Relaxed structures from a DFT study of a Ga dangling bond (backed by three As) near the interface of Al2O3 on In0.5Ga0.5As(110)

They can include metastable forms and reference structures, such as a clean host or a free molecule. Learned potentials proposed many of the starting structures, and made any amorphous part.

A reaction's end (Al60As54Ga30H5In24O90, net moment 1 μB), relaxed in r2SCAN:
263
Lattice="11.849 0 0 0 12.4576 0 0.4713 -0.3127 30.4117" pbc="T T T"
As 1.651 4.194 0.231
As 1.611 8.347 0.227
As 7.345 8.426 0.167
As 1.644 0.087 0.317
As 7.621 4.374 0.453
Ga 9.123 2.319 0.643
Ga 8.818 6.566 0.63
As 7.833 0.048 0.727
Ga 8.915 10.202 0.667
Ga 2.74 10.425 0.904
Ga 2.813 2.159 0.95
Ga 2.729 6.285 0.982
H 8.715 0.144 1.955
In 0.138 0.049 2.487
In 0.177 4.222 2.47
As 10.376 6.295 2.541
In 0.186 8.335 2.492
In 6.08 8.366 2.466
In 5.976 0.015 2.6
In 6.059 4.249 2.554
As 10.419 10.384 2.609
As 4.491 2.156 2.693
As 10.446 2.16 2.729
As 4.45 6.306 2.697
As 4.421 10.391 2.656
As 1.7 0.041 4.632
As 1.709 4.217 4.633
As 7.649 4.197 4.646
Ga 9.018 6.273 4.645
As 1.706 8.337 4.644
As 7.636 8.339 4.596
As 7.62 0.037 4.671
Ga 3.063 2.127 4.737
Ga 9.012 2.115 4.739
Ga 3.055 10.421 4.723
Ga 9.003 10.417 4.658
Ga 3.083 6.279 4.754
In 0.114 0.03 6.718
In 0.108 4.173 6.715
In 6.058 4.174 6.742
As 10.359 6.246 6.728
In 6.058 8.327 6.703
In 11.941 8.329 6.709
As 4.456 10.402 6.742
As 10.359 10.414 6.72
In 6.051 0.027 6.769
As 4.445 2.104 6.785
As 10.363 2.098 6.801
As 4.462 6.251 6.778
As 1.71 0.008 8.798
As 7.639 0.015 8.85
Ga 3.064 2.093 8.849
As 1.696 4.163 8.807
As 7.643 4.154 8.834
Ga 3.059 6.239 8.809
Ga 9.008 6.231 8.817
As 1.696 8.316 8.783
As 7.656 8.311 8.784
Ga 3.07 10.386 8.786
Ga 9.002 10.401 8.789
Ga 9.01 2.085 8.866
As 4.451 6.211 10.837
As 4.473 10.363 10.804
As 10.352 10.379 10.849
In 6.029 0.007 10.924
In 11.966 -0.004 10.883
As 4.43 2.07 10.923
As 10.36 2.071 10.935
In 6.043 4.135 10.916
In 11.971 4.133 10.911
As 10.372 6.213 10.897
In 6.05 8.277 10.857
In 11.962 8.304 10.879
As 1.756 -0.061 12.935
Ga 3.101 6.201 12.885
As 1.75 8.286 12.922
Ga 3.152 10.348 12.867
Ga 8.906 10.382 12.857
As 7.58 0.014 13.027
Ga 3.108 2.031 13.029
Ga 8.97 2.058 12.995
As 1.761 4.118 12.965
As 7.6 4.139 13.032
Ga 8.993 6.198 12.967
As 7.612 8.256 12.957
In 11.844 -0.105 14.866
As 10.256 10.302 14.863
As 4.573 10.404 14.873
As 10.449 2.056 14.984
In 12.037 4.107 15.048
As 4.371 6.177 14.988
As 10.438 6.185 14.998
In 5.996 8.226 15.04
In 11.944 8.345 14.961
In 5.991 4.099 15.141
As 4.447 2.007 15.164
In 6.228 0.004 15.321
Ga 2.604 6.454 16.692
Ga 3.032 10.326 16.741
As 1.596 -0.096 16.921
Ga 8.912 10.263 16.929
Ga 2.792 2.018 17.02
As 7.917 3.835 16.984
Ga 9.021 6.021 17
As 7.571 8.057 17.156
As 1.395 8.497 17.164
Ga 9.583 1.768 17.296
As 1.497 4.25 17.325
As 7.807 -0.017 17.451
H 4.009 10.474 17.981
H 7.176 3.991 18.298
O 3.585 6.602 18.324
O 10.328 9.954 18.279
O 10.814 2.779 18.445
O 9.98 5.51 18.845
O 3.399 1.408 18.89
O 10.46 0.442 19.04
O 4.98 4.017 19.122
Al 11.34 4.397 19.081
Al 10.982 11.305 19.202
Al 2.101 0.1 19.281
Al 3.788 5.235 19.387
Al 3.861 7.799 19.582
Al 7.038 8.402 19.598
O 5.157 8.981 19.563
Al 9.741 9.057 19.713
O 8.051 9.829 19.676
O 0.791 11.137 19.724
O 8.76 7.616 19.858
Al 11.162 1.779 19.957
Al 4.027 2.634 19.984
O 6.269 11.511 20.056
O 2.778 4.032 20.224
Al 9 5.984 20.239
O 3.195 11.237 20.25
O 1.102 1.319 20.262
Al 4.852 10.568 20.314
O 5.937 2.244 20.392
Al 6.249 3.96 20.372
O 0.71 5.653 20.407
O 2.297 8.318 20.353
O 7.348 5.338 20.523
O 4.52 6.444 20.517
Al 1.882 10.063 20.533
Al 6.316 0.622 20.744
O 10.932 3.561 20.729
O 11.281 8.489 20.661
O 10.072 10.697 20.762
Al 8.104 11.15 20.76
Al 0.786 7.346 20.892
O 8.045 0.474 21.106
O 6.694 7.895 21.37
Al 1.66 4.561 21.485
Al 5.944 6.263 21.587
O 10.663 1.148 21.688
O 3.55 2.089 21.667
Al 1.858 1.731 21.789
O 5.451 4.436 21.901
O 9.818 5.886 21.861
Al 11.173 9.9 21.975
O 5.247 0.357 22.067
O 1.182 9.913 22.149
O 4.979 10.131 22.088
Al 9.004 1.359 22.233
Al 10.197 4.151 22.232
O 7.766 10.425 22.386
O 1.138 3.147 22.512
Al 6.456 9.202 22.528
O 8.73 3.095 22.602
O 2.629 5.383 22.705
O 0.567 7.026 22.704
O 1.409 0.445 22.949
Al 4.824 1.911 22.99
Al 10.625 7.101 22.992
Al 11.46 0.369 23.057
O 5.208 6.529 23.157
O 10.414 8.827 23.179
Al 4.761 11.549 23.227
Al 4.333 4.962 23.324
O 11.035 11.188 23.304
O 8.935 0.384 23.712
O 11.127 4.334 23.703
Al 1.969 9.601 23.704
O 2.896 8.116 23.809
O 6.449 1.902 23.887
Al 1.963 6.558 23.9
Al 7.962 11.326 23.939
O 4.271 3.353 24.036
O 4.085 0.677 24.148
Al 7.582 3.245 24.113
O 3.212 10.831 24.114
O 6.138 8.681 24.161
O 6.264 11.63 24.18
Al 0.459 2.937 24.282
O 11.174 1.504 24.368
Al 4.533 7.586 24.378
Al 2.341 0.512 24.473
O 10.12 6.65 24.611
Al 10.721 9.985 24.607
O 6.875 4.685 24.66
O 2.054 2.185 24.947
O 3.608 5.96 24.896
O 0.687 9.594 24.892
O 8.879 10.223 24.953
Al 9.492 1.229 25.238
Al 11.228 5.277 25.249
Al 6.012 0.601 25.282
O 8.815 2.876 25.344
O 0.915 6.327 25.38
Al 3.692 2.718 25.569
O 12.077 3.783 25.836
Al 6.56 8.439 25.874
O 2.07 -0.251 26.021
O 7.723 0.427 25.973
Al 3.338 10.977 25.953
O 7.519 6.938 26.059
Al 9.269 6.959 26.145
O 4.843 8.065 26.104
O 5.018 1.747 26.337
Al 6.835 5.245 26.293
O 4.948 11.413 26.288
O 10.794 10.264 26.404
Al 3.783 5.538 26.618
O 2.986 3.923 26.724
O 2.565 9.597 26.731
Al 0.704 9.829 26.739
O 10.211 5.594 26.758
Al 8.967 10.031 26.773
O 10.073 1.38 26.888
O 7.13 9.747 26.897
O 5.363 5.358 27.119
Al 1.195 6.725 27.131
Al 8.994 2.991 27.16
Al 1.307 3.589 27.214
O 9.451 8.304 27.257
O 2.914 6.881 27.444
O 7.739 4.261 27.476
Al 3.762 8.488 27.472
O 12.165 8.181 27.572
Al 7.946 0.293 27.75
Al 5.767 10.678 27.678
Al 1.762 0.241 27.825
O 0.956 1.923 27.815
O 0.747 5.189 27.948
O 0.658 11.25 27.922
O 9.069 11.386 27.942
Al 4.966 1.153 28.087
O 3.408 0.465 28.227
O 6.29 -0.179 28.293
Al 11.085 1.762 28.292
O 8.031 1.956 28.293
O 10.41 3.446 28.308
Al 10.856 5.143 28.352
O 4.745 9.511 28.445
Al 10.663 8.184 28.595
Al 10.81 11.327 28.603
Al 6.937 3.285 28.849
O 5.413 2.529 29.027
O 10.938 0.431 29.343
O 10.491 6.55 29.343
H 5.125 6.03 29.353
O 10.595 9.736 29.447
H 5.258 6.531 29.896

A reaction's end (Al60As54Ga30H5In24O90, net moment 1 μB), relaxed in r2SCAN:
263
Lattice="11.849 0 0 0 12.4576 0 0.4713 -0.3127 30.4117" pbc="T T T"
As 1.658 4.231 0.146
As 7.345 8.293 0.19
As 1.579 0.123 0.337
As 7.805 4.164 0.426
Ga 3.198 6.184 0.471
As 2.067 8.472 0.479
Ga 3.228 10.777 0.626
Ga 9.053 1.917 0.663
Ga 8.882 6.479 0.671
Ga 8.927 10.052 0.734
As 7.708 12.297 0.821
Ga 2.745 2.193 0.86
H 8.541 12.322 2.088
In 0.22 4.192 2.362
In 0.31 8.326 2.442
In 0.172 -0.024 2.511
In 6.126 4.182 2.51
As 10.465 6.285 2.543
In 6.057 8.295 2.493
As 4.459 2.143 2.613
As 10.476 2.095 2.64
As 4.468 6.213 2.605
As 10.452 10.31 2.636
In 5.845 12.407 2.745
As 4.369 10.29 2.777
As 1.725 -0.02 4.648
As 1.698 4.15 4.577
As 7.678 4.165 4.628
Ga 9.058 6.244 4.631
As 7.648 8.29 4.599
As 7.63 -0.003 4.693
Ga 3.074 2.085 4.691
Ga 9.012 2.08 4.665
Ga 3.119 6.189 4.666
As 1.732 8.251 4.661
Ga 9.011 10.36 4.67
Ga 3.052 10.342 4.801
In 0.125 -0.007 6.715
As 10.37 2.058 6.737
In 0.126 4.129 6.679
In 6.072 4.134 6.719
As 4.461 6.196 6.732
As 10.369 6.195 6.73
In 6.065 8.268 6.702
In 11.95 8.272 6.707
As 10.378 10.369 6.722
In 6.054 -0.01 6.791
As 4.452 2.066 6.754
As 4.475 10.352 6.793
As 1.719 -0.026 8.798
Ga 3.075 2.058 8.827
Ga 9.019 2.052 8.823
As 1.703 4.125 8.783
As 7.649 4.116 8.819
Ga 3.071 6.199 8.777
Ga 9.015 6.191 8.815
As 1.708 8.277 8.78
As 7.664 8.27 8.783
Ga 3.079 10.349 8.814
Ga 9.014 10.359 8.785
As 7.655 -0.021 8.854
As 4.458 6.18 10.816
As 4.484 10.336 10.826
As 10.363 10.349 10.846
In 6.037 -0.017 10.925
In 11.974 -0.03 10.879
As 4.434 2.042 10.909
As 10.366 2.044 10.906
In 6.049 4.104 10.903
In 11.982 4.103 10.893
As 10.38 6.18 10.894
In 6.056 8.246 10.855
In 11.97 8.271 10.873
As 1.761 -0.081 12.935
Ga 3.111 6.178 12.87
As 1.759 8.262 12.916
Ga 3.158 10.327 12.882
Ga 8.914 10.361 12.85
As 7.589 -0.006 13.025
Ga 3.113 2.01 13.019
Ga 8.979 2.039 12.979
As 1.767 4.097 12.953
As 7.604 4.116 13.021
Ga 8.997 6.174 12.963
As 7.618 8.235 12.955
In 11.849 -0.114 14.867
In 11.942 8.324 14.947
As 10.264 10.289 14.855
As 4.576 10.388 14.889
As 10.454 2.046 14.979
In 12.044 4.096 15.04
As 4.379 6.162 14.978
As 10.435 6.166 14.997
In 6.002 8.211 15.039
In 6 4.084 15.136
As 4.451 1.995 15.158
In 6.231 -0.007 15.318
Ga 2.611 6.45 16.683
Ga 3.02 10.313 16.747
As 1.601 -0.097 16.924
Ga 8.918 10.26 16.919
Ga 2.797 2.02 17.017
As 7.921 3.825 16.987
Ga 9.021 6.014 17.006
As 7.576 8.052 17.159
As 1.383 8.481 17.152
Ga 9.595 1.764 17.303
As 1.503 4.252 17.319
As 7.814 -0.023 17.444
H 3.981 10.446 17.998
H 7.176 3.969 18.301
O 3.586 6.616 18.319
O 10.331 9.966 18.272
O 10.819 2.799 18.451
O 9.975 5.52 18.849
O 3.399 1.419 18.892
O 10.469 0.462 19.03
O 4.974 4.032 19.119
Al 11.346 4.418 19.086
Al 10.982 11.32 19.193
Al 2.103 0.113 19.286
Al 3.782 5.25 19.385
Al 3.861 7.814 19.575
Al 7.037 8.412 19.599
O 5.158 8.996 19.565
Al 9.739 9.075 19.708
O 8.046 9.843 19.666
O 0.788 11.151 19.726
O 8.762 7.632 19.867
Al 11.171 1.796 19.958
Al 4.023 2.649 19.986
O 6.262 11.531 20.057
O 2.769 4.046 20.221
Al 8.996 5.998 20.243
O 1.108 1.333 20.272
O 2.295 8.334 20.345
Al 4.848 10.582 20.316
O 3.193 11.255 20.251
O 5.932 2.258 20.386
Al 6.243 3.975 20.369
O 0.703 5.67 20.392
O 7.344 5.352 20.524
O 4.517 6.46 20.513
Al 1.882 10.077 20.532
O 11.285 8.514 20.649
O 10.95 3.58 20.736
O 10.067 10.716 20.75
Al 8.099 11.169 20.745
Al 6.31 0.64 20.751
Al 0.782 7.362 20.883
O 8.043 0.494 21.096
O 6.689 7.91 21.371
Al 1.645 4.574 21.478
Al 5.94 6.276 21.586
O 10.669 1.164 21.683
O 3.55 2.113 21.674
Al 1.861 1.75 21.801
O 5.439 4.448 21.895
O 9.818 5.899 21.864
Al 11.176 9.922 21.96
O 5.243 0.379 22.076
O 1.185 9.933 22.149
O 4.971 10.152 22.091
Al 9.008 1.374 22.221
Al 10.204 4.167 22.238
O 7.76 10.45 22.374
O 1.136 3.165 22.525
Al 6.455 9.224 22.522
O 8.739 3.108 22.598
O 2.613 5.407 22.689
O 0.558 7.04 22.694
O 1.414 0.465 22.964
Al 4.821 1.935 23
Al 10.619 7.119 22.992
Al 11.465 0.391 23.056
O 5.2 6.536 23.154
O 10.418 8.848 23.165
Al 4.755 11.569 23.233
Al 4.307 4.98 23.311
O 11.038 11.209 23.287
O 8.937 0.405 23.701
O 11.125 4.353 23.719
Al 1.965 9.633 23.711
O 2.885 8.143 23.791
O 6.447 1.928 23.893
Al 1.952 6.583 23.895
Al 7.958 11.35 23.928
O 4.269 3.381 24.045
Al 7.592 3.263 24.105
O 6.139 8.7 24.149
O 3.208 10.859 24.141
O 4.083 0.699 24.16
O 6.26 11.649 24.178
Al 0.462 2.961 24.304
O 11.177 1.524 24.371
Al 4.522 7.608 24.351
Al 2.337 0.532 24.496
O 6.936 4.727 24.639
O 10.11 6.68 24.614
Al 10.721 10.004 24.586
O 3.567 5.984 24.881
O 0.694 9.633 24.906
O 8.877 10.248 24.934
O 2.056 2.207 24.965
Al 9.495 1.241 25.229
Al 5.996 0.613 25.286
O 8.822 2.889 25.344
Al 11.217 5.304 25.259
O 0.886 6.376 25.376
Al 3.692 2.757 25.584
O 12.078 3.813 25.861
Al 6.54 8.48 25.874
O 7.732 0.438 25.954
Al 3.332 11.018 25.985
O 2.042 -0.23 26.053
O 7.512 6.986 26.066
Al 9.26 7.006 26.146
O 4.812 8.09 26.056
O 5.02 1.779 26.343
Al 6.841 5.284 26.269
O 4.949 11.463 26.291
O 10.78 10.293 26.362
Al 3.765 5.577 26.612
O 2.979 3.958 26.737
O 10.189 5.629 26.762
O 2.524 9.678 26.802
Al 0.659 9.928 26.765
Al 8.985 10.082 26.761
O 10.083 1.387 26.882
O 7.148 9.801 26.875
Al 8.98 3.032 27.148
O 5.355 5.388 27.05
Al 1.163 6.792 27.118
Al 1.31 3.646 27.258
O 9.451 8.35 27.266
O 2.881 6.924 27.422
Al 3.743 8.504 27.428
O 7.727 4.292 27.473
O 12.169 8.258 27.624
Al 7.94 0.323 27.721
Al 5.777 10.707 27.675
O 0.944 1.955 27.837
Al 1.761 0.292 27.864
O 0.728 5.256 27.943
O 0.503 11.42 27.976
O 9.083 11.437 27.972
Al 4.973 1.177 28.091
O 3.416 0.488 28.227
Al 11.08 1.83 28.248
O 6.303 -0.144 28.275
O 8.036 1.977 28.269
O 10.4 3.485 28.312
O 4.8 9.464 28.34
Al 10.843 5.192 28.356
Al 10.643 8.241 28.611
Al 6.942 3.307 28.848
Al 10.724 11.458 28.794
O 5.424 2.548 29.034
O 10.512 6.599 29.353
O 10.684 0.685 29.506
O 10.584 9.788 29.499
H 4.738 5.878 29.739
H 5.008 10.862 30.292

A reaction's end (Al60As54Ga30H5In24O90, net moment 1 μB), relaxed in HSE06:
263
Lattice="11.849 0 0 0 12.4576 0 0.4713 -0.3127 30.4117" pbc="T T T"
As 1.622 8.347 0.248
As 7.353 8.418 0.178
As 1.644 0.091 0.331
As 1.653 4.199 0.256
As 7.625 4.359 0.456
Ga 9.141 2.32 0.641
Ga 8.829 6.556 0.627
Ga 8.934 10.196 0.654
As 7.863 0.043 0.755
Ga 2.742 10.431 0.931
Ga 2.811 2.161 0.976
Ga 2.743 6.287 1.006
H 8.748 0.128 1.985
In 0.142 0.05 2.495
In 0.184 4.223 2.485
As 10.388 6.294 2.545
In 0.193 8.334 2.503
In 6.097 8.368 2.477
In 5.991 0.016 2.605
In 6.07 4.246 2.56
As 10.432 10.382 2.607
As 4.507 2.155 2.705
As 10.458 2.161 2.736
As 4.475 6.308 2.711
As 4.443 10.393 2.668
As 1.704 0.041 4.637
As 1.716 4.218 4.642
Ga 9.026 6.276 4.648
As 7.642 8.343 4.607
As 7.625 0.039 4.677
Ga 3.072 2.127 4.745
Ga 9.018 2.116 4.741
As 7.654 4.199 4.65
As 1.713 8.337 4.651
Ga 3.065 10.423 4.731
Ga 9.012 10.42 4.658
Ga 3.094 6.28 4.763
In 0.123 0.032 6.722
In 0.117 4.176 6.721
In 6.064 4.176 6.74
As 10.372 6.249 6.731
In 6.066 8.33 6.709
In 11.949 8.333 6.712
As 10.372 10.416 6.723
In 6.058 0.029 6.773
As 4.457 2.105 6.793
As 10.377 2.1 6.8
As 4.476 6.254 6.786
As 4.468 10.404 6.751
As 1.711 0.011 8.804
As 1.7 4.166 8.812
As 7.646 4.157 8.829
Ga 3.064 6.244 8.813
Ga 9.014 6.234 8.817
As 1.697 8.319 8.786
As 7.658 8.315 8.79
Ga 3.076 10.39 8.792
Ga 9.009 10.404 8.792
As 7.641 0.018 8.853
Ga 3.07 2.095 8.854
Ga 9.016 2.087 8.861
As 4.461 6.217 10.84
As 4.481 10.369 10.812
In 6.033 0.011 10.925
In 11.972 -0.003 10.888
As 4.438 2.073 10.927
As 10.373 2.073 10.927
In 6.044 4.14 10.903
In 11.976 4.138 10.912
As 10.383 6.217 10.897
In 6.054 8.284 10.861
In 11.966 8.309 10.878
As 10.361 10.383 10.854
As 1.749 -0.055 12.945
Ga 3.104 6.21 12.886
As 1.75 8.294 12.92
Ga 3.156 10.357 12.876
Ga 8.91 10.387 12.862
As 7.58 0.018 13.028
Ga 3.109 2.032 13.032
Ga 8.972 2.062 12.976
As 1.764 4.124 12.965
As 7.6 4.143 13.012
Ga 8.996 6.204 12.963
As 7.611 8.261 12.961
In 11.843 -0.098 14.883
As 10.264 10.307 14.872
As 4.588 10.409 14.88
As 10.457 2.069 14.958
In 12.038 4.12 15.04
As 4.373 6.182 14.991
As 10.442 6.195 14.995
In 6 8.23 15.044
In 11.949 8.35 14.956
In 5.981 4.103 15.102
As 4.45 2.008 15.166
In 6.235 0.011 15.324
Ga 2.6 6.447 16.701
Ga 3.038 10.313 16.743
As 1.612 -0.103 16.918
Ga 8.926 10.275 16.945
Ga 2.794 2.017 17.028
As 7.89 3.872 16.95
Ga 9.017 6.045 16.995
Ga 9.527 1.829 17.236
As 7.572 8.08 17.163
As 1.391 8.492 17.158
As 1.478 4.24 17.327
As 7.816 0.002 17.453
H 4.003 10.449 17.999
H 7.13 4.001 18.252
O 3.579 6.596 18.333
O 10.327 9.944 18.301
O 10.766 2.755 18.433
O 9.96 5.501 18.837
O 3.39 1.411 18.893
O 10.454 0.412 19.076
O 4.979 4.014 19.13
Al 11.302 4.366 19.056
Al 10.984 11.289 19.228
Al 2.093 0.095 19.284
Al 3.791 5.235 19.397
Al 3.858 7.8 19.581
Al 7.035 8.404 19.608
O 5.155 8.98 19.572
Al 9.736 9.054 19.733
O 8.05 9.827 19.695
O 0.797 11.127 19.73
Al 11.146 1.761 19.949
O 8.755 7.612 19.857
Al 4.02 2.633 19.989
O 6.269 11.512 20.063
O 2.779 4.034 20.224
Al 8.995 5.981 20.239
O 1.093 1.315 20.259
Al 4.852 10.568 20.322
O 3.196 11.233 20.253
O 5.933 2.245 20.403
Al 6.238 3.961 20.386
O 0.722 5.664 20.42
O 2.296 8.319 20.353
O 7.344 5.332 20.525
O 4.523 6.448 20.514
Al 1.886 10.06 20.539
O 10.92 3.556 20.708
O 11.274 8.477 20.684
Al 6.314 0.622 20.75
O 10.072 10.677 20.782
Al 8.1 11.148 20.775
Al 0.79 7.347 20.904
O 8.039 0.47 21.12
O 6.693 7.895 21.377
Al 1.66 4.567 21.481
Al 5.939 6.265 21.588
O 10.659 1.159 21.696
O 3.541 2.087 21.666
Al 1.847 1.735 21.782
O 5.445 4.444 21.903
O 9.821 5.882 21.856
Al 11.177 9.887 21.992
O 5.237 0.356 22.065
O 4.98 10.133 22.094
Al 9.002 1.362 22.237
Al 10.2 4.146 22.22
O 1.185 9.903 22.154
O 7.762 10.425 22.401
O 1.132 3.152 22.501
Al 6.454 9.203 22.534
O 8.729 3.095 22.602
O 2.626 5.38 22.708
O 0.57 7.027 22.713
O 1.401 0.454 22.947
Al 4.816 1.908 22.986
Al 10.63 7.099 22.989
Al 11.453 0.371 23.057
O 5.2 6.527 23.155
O 10.424 8.824 23.203
Al 4.758 11.552 23.228
Al 4.326 4.962 23.321
O 11.045 11.187 23.31
O 8.939 0.384 23.712
O 11.127 4.328 23.692
Al 1.966 9.6 23.714
O 2.891 8.115 23.818
O 6.443 1.903 23.88
Al 1.964 6.555 23.901
Al 7.961 11.334 23.95
O 4.269 3.351 24.028
O 4.081 0.676 24.144
Al 7.578 3.241 24.112
O 3.204 10.837 24.11
O 6.135 8.67 24.162
O 6.261 11.634 24.177
Al 0.457 2.935 24.268
O 11.171 1.505 24.365
Al 4.528 7.58 24.375
Al 2.338 0.512 24.466
O 10.116 6.633 24.599
Al 10.727 9.995 24.62
O 6.871 4.673 24.666
O 2.052 2.185 24.937
O 3.604 5.956 24.891
O 0.685 9.603 24.902
O 8.894 10.239 24.958
Al 9.491 1.236 25.229
Al 11.23 5.271 25.236
Al 6.006 0.605 25.272
O 8.809 2.875 25.343
O 0.914 6.321 25.375
Al 3.688 2.714 25.557
O 12.079 3.781 25.819
Al 6.557 8.416 25.871
O 2.071 -0.245 26.016
O 7.715 0.428 25.959
Al 3.333 10.984 25.95
O 7.519 6.92 26.056
Al 9.268 6.942 26.129
O 4.843 8.044 26.097
O 5.007 1.739 26.329
Al 6.829 5.229 26.297
O 4.945 11.407 26.278
O 10.798 10.268 26.427
Al 3.782 5.535 26.612
O 2.985 3.919 26.712
O 10.214 5.586 26.743
O 2.571 9.594 26.718
Al 0.714 9.82 26.744
Al 8.961 10.02 26.769
O 10.065 1.376 26.876
O 7.128 9.73 26.882
O 5.358 5.353 27.117
Al 1.194 6.713 27.124
Al 8.988 2.979 27.157
Al 1.305 3.581 27.193
O 9.453 8.292 27.231
O 2.911 6.878 27.436
O 7.73 4.241 27.478
Al 3.763 8.482 27.457
O 12.17 8.17 27.566
Al 7.941 0.285 27.732
Al 5.767 10.668 27.658
Al 1.762 0.239 27.822
O 0.955 1.921 27.806
O 0.748 5.175 27.937
O 0.679 11.237 27.918
O 9.053 11.376 27.928
Al 4.962 1.137 28.075
O 3.406 0.451 28.228
O 6.289 -0.192 28.276
Al 11.082 1.754 28.277
O 8.036 1.939 28.292
O 10.408 3.439 28.293
Al 10.856 5.133 28.334
O 4.75 9.499 28.424
Al 10.659 8.173 28.574
Al 10.81 11.307 28.55
Al 6.941 3.262 28.851
O 5.419 2.506 29.016
O 10.942 0.404 29.301
O 10.489 6.539 29.323
H 5.131 6.012 29.386
O 10.585 9.726 29.418
H 5.297 6.513 29.92
